## Ta19VMo12 in I4mm
r2SCAN meta-GGA results
unit-cell parameter a: 6.427 Å
lattice parameter c: 26.14 Å

## L12 TaRh3 in Pm-3m, Sb substituting for Ta, 1 in 8
r2SCAN meta-GGA results
unit-cell parameter a: 3.871 Å
average bond length at the dopant site (12 nearest neighbors): 2.774 Å
ΔV/V (per-atom volumes): 0.589 %

## potassium rhodium telluride KRhTe$_{2}$ in P$\bar{3}$m1, no. 164, Co$_{\mathrm{Rh}}$, substitution level 1/9
r2SCAN meta-GGA results
unit-cell parameter a: 4.083 Å
lattice parameter c: 7.776 Å
average bond length at the dopant site (6 nearest neighbors): 2.635 Å
ΔV/V (per-atom volumes): -0.671 %

## FeCoPt$_{2}$ intermetallic in Cm, no. 8
GGA-PBEsol results
unit-cell parameter a: 8.850 Å
lattice constant b: 2.680 Å
lattice parameter c: 4.563 Å
calculated density: 15.89 g/cm3
average nearest-neighbor distance: 2.565 Å
angle between the a and c axes of the conventional cell: 102.7 deg